DFT results

rev-vdW-DF2 run on NH3 adsorbed on the N termination of epsilon-TaN(10-11) finished: nearest-neighbour N_ads–Ta_surf distance = 2.28 angstrom, maximum N–H bond distance in the adsorbate = 1.03 angstrom